Computed values

Compound	Case	Functional	Result
gaseous TiCl4(AsH3)⁻	doublet, in loosely held pieces, anion of: (arsine)tetrachlorotitanium	ωB97X-D3(BJ)	Hirshfeld partial charge on titanium 0.26 e; lowest Hirshfeld (stockholder) charge at any one chlorine centre -0.30 e; most positive Hirshfeld charge on a single Cl atom -0.28 e; Ti Hirshfeld spin population 0.89; spin population (Hirshfeld) of each chlorine atom 0.03
gaseous Ti(OMe)4(SMe2)⁺	doublet, cation of: (dimethyl sulfide)tetramethoxotitanium	ωB97X-D3(BJ)	Hirshfeld partial charge on titanium 0.66 e; minimum Hirshfeld charge of any OMe ligand -0.11 e; maximum Hirshfeld group charge q(OMe) of an individual methoxo ligand -0.07 e; q_Hirshfeld(SMe₂) 0.68 e; Ti Hirshfeld spin population 0.01; lowest Hirshfeld spin density on a single methoxy group 0.00